First-principles data

PBEsol run on Ta2CoNiSi2 (R-3m) finished: bulk modulus B0 = 190 GPa
PET-OMat-S (machine-learned potential) run on C3PTa4 (R-3m) finished: bulk modulus B0 = 256 GPa
PBEsol run on La2NiPdPt8 (P6/mmm) finished: bulk modulus B0 = 196 GPa
HSE06 run on Ni5Sn2 (P4/mmm), using the Pt5Sn2 cell parameters finished: bulk modulus B0 = 31 GPa
PBEsol run on Au3Mg4Sb (I4/mmm) finished: bulk modulus B0 = 77 GPa
SevenNet-l3i5 (machine-learned potential) run on ordered Cs0.5Rb0.5O (C2), ordered C2 structure with 62% unlike-atom pairs finished: bulk modulus B0 = 24 GPa
r2SCAN run on ordered Al0.5Ga0.5P0.25As0.75 (F-43m) finished: bulk modulus B0 = 78 GPa
PBEsol run on As4Te3 (R-3m) finished: bulk modulus B0 = 56 GPa